DFT results

a shorted capacitor of wurtzite Al0.67Sc0.33N (0001) between Ti-ended TiN(111) electrodes, 8 cation planes thick, ordered alloy with zigzag chains of the rarer cation, rock-salt TiN strained to fit the film, abrupt single-domain model, with 1/3 N removed and 1/3 O added for each outermost cation at its top interface, polarized toward the top interface by r2SCAN+rVV10 (remark: not checked against measurements; the electrode is strained by up to 5.6%; includes any change in the interface's reconstruction) -> change in total energy upon N replacement at the stoichiometric interface, relative to N2 and O2 at 0 K, uncorrected -3.08 eV per N replaced